Simulation summary

formula & symmetry & case & method & DOS within ~0.4 eV of E$_F$ [states/eV per atom] \\
\hline
TiMoSi & Ima2 & Ta substituting for Mo, 12.5% Ta & PBE+rVV10L & 0.753 \\